Task: estimate the r2SCAN result for Sn substituting for Sb (next to 2 Nb and 8 Ti) in Ti8Nb2CrSb5 (C2) (1 in 10).
Answer: a-axis lattice constant 11.75 Å, b-axis length 10.48 Å, lattice constant c 5.303 Å, doped-site bond distance d_avg, averaged over the 10 nearest neighbours 2.916 Å and per-atom volume change ΔV/V_0 0.102 %

Q: What does r2SCAN give for substitutional Zr on the W site (Zr_W) (11-fold site) in WAl4 (Cm, No. 8) (1 in 9)?
A: The a-axis lattice constant is 5.274 Å, the b-axis length is 17.82 Å, the lattice constant c is 5.212 Å, the doped-site bond distance d_avg, averaged over the 11 nearest neighbours is 2.849 Å and the per-atom volume change ΔV/V_0 is 1.527 %.

Q: What does HSE06 give for substitutional Ti on the Mg site (Ti_Mg) in bridgmanite (MgSiO3) (1 in 8)?
A: The a-axis lattice constant is 4.931 Å, the b-axis length is 6.891 Å, the lattice constant c is 4.806 Å, the doped-site bond distance d_avg, averaged over the 8 nearest neighbours is 2.251 Å and the per-atom volume change ΔV/V_0 is 1.009 %.

Q: What does r2SCAN give for Y2WO6 (P4_2/mnm, No. 136)?
A: The a-axis lattice constant is 4.961 Å and the lattice constant c is 9.924 Å.

Q: What does HSE06 give for substitutional S on the O site (S_O) (site 6 of 6) in Lu4Hf3O12 (P-1, No. 2) (1 in 24)?
A: The a-axis lattice constant is 6.271 Å, the b-axis length is 6.265 Å, the lattice constant c is 6.630 Å, the doped-site bond distance d_avg, averaged over the 4 nearest neighbours is 2.511 Å and the per-atom volume change ΔV/V_0 is 2.699 %.

Experiment gives Hf3Si2 (P4/mbm) a = 7, c = 3.671 Å (U3Si2 type).
Task: estimate the r2SCAN result for Hf3Si2 (P4/mbm).
Answer: a-axis lattice constant 6.991 Å and lattice constant c 3.660 Å

Q: What does PBEsol give for substitutional Hg on the In site (Hg_In) in NbMn4In (F-43m, No. 216) (1 in 4)?
A: The a-axis lattice constant is 6.780 Å, the doped-site bond distance d_avg, averaged over the 16 nearest neighbours is 2.838 Å and the per-atom volume change ΔV/V_0 is -0.120 %.

Q: What does r2SCAN give for substitutional Li on the Zn site (Li_Zn) in MnZnSnSe4 (Imma, No. 74) (1 in 4)?
A: The a-axis lattice constant is 7.636 Å, the b-axis length is 7.807 Å, the lattice constant c is 11.14 Å, the doped-site bond distance d_avg, averaged over the 4 nearest neighbours is 2.533 Å and the per-atom volume change ΔV/V_0 is -0.120 %.

Q: What does r2SCAN give for Ta5VPt2 (P-4m2, No. 115)?
A: The a-axis lattice constant is 5.136 Å and the lattice constant c is 5.076 Å.

Task: estimate the r2SCAN result for Nb11W (Immm, No. 71).
Answer: a-axis lattice constant 4.643 Å, b-axis length 9.302 Å, lattice constant c 9.898 Å, crystal density 9.368 g/cm³, mean NN distance 2.821 Å and smallest interatomic separation 2.805 Å

Task: estimate the r2SCAN result for substitutional N on the B site (N_B) (3-fold site) in MgCrFe2B4 (Pmmm, No. 47) (1 in 16).
Answer: a-axis lattice constant 2.988 Å, b-axis length 2.927 Å, lattice constant c 8.426 Å, doped-site bond distance d_avg, averaged over the 3 nearest neighbours 1.635 Å and per-atom volume change ΔV/V_0 2.085 %

Q: What does r2SCAN give for substitutional Pb on the Cu site (Pb_Cu) in CuAlTe2 (I-42d, No. 122) (1 in 8)?
A: The a-axis lattice constant is 6.141 Å, the lattice constant c is 12.14 Å, the doped-site bond distance d_avg, averaged over the 4 nearest neighbours is 3.055 Å and the per-atom volume change ΔV/V_0 is 4.471 %.

Task: estimate the r2SCAN result for substitutional Bi on the Te site (Bi_Te) in K2SnSeTe (P2_1/m, No. 11) (12.5% Bi).
Answer: a-axis lattice constant 9.218 Å, b-axis length 4.443 Å, lattice constant c 9.843 Å, doped-site bond distance d_avg, averaged over the 2 nearest neighbours 2.963 Å and per-atom volume change ΔV/V_0 -0.182 %

Q: What does r2SCAN give for substitutional Li on the Mg site (Li_Mg) in Sr2MgZn (Fm-3m, No. 225) (1 in 8)?
A: The a-axis lattice constant is 8.078 Å, the doped-site bond distance d_avg, averaged over the 8 nearest neighbours is 3.494 Å and the per-atom volume change ΔV/V_0 is -0.174 %.

Task: estimate the PBEsol result for Co3Pd4Ni (P-6m2, No. 187).
Answer: a-axis lattice constant 2.647 Å and lattice constant c 16.81 Å

Task: estimate the PBEsol result for Ru substituting for In in Pd3In (Pm-3m) (1 in 8).
Answer: a-axis lattice constant 3.955 Å, doped-site bond distance d_avg, averaged over the 12 nearest neighbours 2.743 Å and per-atom volume change ΔV/V_0 -1.124 %